DFT results

clean Cu(111) surface, bis(ethylcyclopentadienyl)ruthenium adsorbed on a full inhibitor layer of isopropanol (bound by iPrOH → C3H7O* + ½ H2; 3.4 per nm²), supercell area 1.48 nm², p_gas = 10 Pa by transition-state theory on r2SCAN+rVV10 (remark: not checked against measurements; with estimated vibrations) -> log10 of the equilibrium fractional coverage by the intact molecule, ignoring reactions (250 °C) -9.3
a-HfO2 with an OH site density of 6.7 sites/nm², reaction O-H* + Hf(NMe2)4 → O-Hf(NMe2)3* + HNMe2 (Hf(NMe2)4 = tetrakis(dimethylamido)hafnium) at a full inhibitor layer of 1-hexyne (bound by BuCCH + OH* → C6H9* + H2O; 5.0 per nm²), less one molecule per cell,, supercell area 1.19 nm², p_gas = 10 Pa by transition-state theory on rev-vdW-DF2//r2SCAN+rVV10 (remark: not checked against measurements; a surface atom is drawn up, over an unknown barrier; an unconfirmed saddle; one patch of a glass that a learned potential made; the separated products may be too high; with estimated vibrations) -> log10 of the net rate per site in s⁻¹, ignoring competing reactions (150 °C) -18.8, log10 of the net rate per site in s⁻¹, ignoring competing reactions (250 °C) -16.2, log10 of the net rate per site in s⁻¹, ignoring competing reactions (350 °C) -14.5
a-SiO2 with an OH site density of 4.1 sites/nm², reaction Mo(CO)6 → Mo(CO)5* + CO at a full inhibitor layer of (dimethylamino)dimethyl(octyl)silane (bound by SiMe2(nOct)(NMe2) + H* → SiC10H23* + C2H7N; 2.8 per nm²), supercell area 1.45 nm², p_gas = 10 Pa by transition-state theory on optB88-vdW//r2SCAN+rVV10 (remark: not checked against measurements; a higher saddle may lie on the way; an unconfirmed saddle; one patch of a glass that a learned potential made; the slab has a lower form; with estimated vibrations) -> Arrhenius activation energy of the reaction from the adsorbed state (250 °C) 2.91 eV, log10 of the rate constant of the reaction from the adsorbed state in s⁻¹ (250 °C) -15.9, log10 of the reverse rate constant in s⁻¹ (250 °C) 11.2, log10 of the reaction probability per collision (250 °C) -24.0
bare W(110), reaction [C4H9S]* + Mo(NMe2)4 → NMe2* + [C4H9S]Mo(NMe2)3 (Mo(NMe2)4 = tetrakis(dimethylamido)molybdenum) at a full inhibitor layer of butanethiol (bound by BuSH → C4H9S* + ½ H2; 6.1 per nm²), 1.48 nm² cell, gas at 10 Pa by transition-state theory on rev-vdW-DF2//r2SCAN+rVV10 (remark: not checked against measurements; a structure isn't fully relaxed; an inhibitor lifts off the surface, over an unknown barrier; from a constrained structure, not a true saddle; its electronic state is in doubt; with estimated vibrations) -> log10 of the rate constant of the reaction from the adsorbed state in s⁻¹ (250 °C) -70.2
clean Ru(0001) surface, reaction RuO4 → RuO3* + O* at a full inhibitor layer of (dimethylamino)dimethyl(octyl)silane (bound by SiMe2(nOct)(NMe2) → SiC12H28N* + ½ H2; 1.9 per nm²), supercell area 1.57 nm², p_gas = 10 Pa by transition-state theory on rev-vdW-DF2//r2SCAN+rVV10 (remark: not checked against measurements; an unconfirmed saddle; its electronic state is in doubt; with estimated vibrations) -> log10 of the reverse rate constant in s⁻¹ (250 °C) 12.0
pristine (100) surface of TiN, reaction C8H17S* + H2 → OctSH + H* at a full inhibitor layer of 1-octanethiol (bound by OctSH → C8H17S* + ½ H2; 5.6 per nm²), supercell area 1.78 nm², p_gas = 10 Pa by transition-state theory on rev-vdW-DF2//r2SCAN+rVV10 (remark: r2SCAN+rVV10 missed its lab check on layers' densities and losses; a higher saddle may lie on the way) -> log10 of the net rate per site in s⁻¹, ignoring competing reactions (150 °C) -16.1, log10 of the net rate per site in s⁻¹, ignoring competing reactions (250 °C) -10.9, log10 of the net rate per site in s⁻¹, ignoring competing reactions (350 °C) -7.5, log10 of the net rate per site in s⁻¹, ignoring competing reactions (450 °C) -5.3